* monoclinic MgBe₂SeS₂ (Cc): HSE06 unit cell dimension a 6.319 Å, lattice parameter b 11.21 Å, c 6.340 Å, density ρ 2.890 g/cm3, mean NN distance 2.174 Å, lattice angle β of the conventional cell 108.4 °
* rhombohedral perovskite LaCuO₃, ε_[11-20] = -1.2%, uniaxial: r²SCAN unit cell dimension a 5.490 Å, c 13.23 Å, density ρ 7.287 g/cm3, mean NN distance 2.046 Å, shortest La–X distance (X in the first shell) 2.475 Å, largest La–ligand distance in the first coordination shell 2.806 Å; vs measured: unstrained LaCuO3 (trigonal, R-3c): a = 5.499, c = 13.217 Å